First-principles data

t-lanthanum niobate, +3% uniaxial strain along [001], other dimensions held by r²SCAN → energy relative to the unstrained cell 6.252 meV/atom, uniaxial stress, positive in tension 4.598 GPa
LaAgIn2 intermetallic (space group R3m, No. 160) by PET-OMAD-S (machine-learned potential) → lowest optical phonon at the zone centre (negative if imaginary) 74.62 cm⁻¹